* the reaction cyclo[CCCH2CH2CCH(O)CH2CH2]* + O* → cyclo[CCCH2CH2CH(O)CCH2CH]* + OH* on Ir(100): harmonic transition-state theory on RPBE//rev-vdW-DF2 log10 of the forward rate constant in s⁻¹ (200 °C, per site at unit coverages) -4.6, log10 of the forward rate constant in s⁻¹ (300 °C, per site at unit coverages) -1.5, log10 of the forward rate constant in s⁻¹ (400 °C, per site at unit coverages) 0.7, log10 of the backward rate constant in s⁻¹ (300 °C, per site at unit coverages) -3.5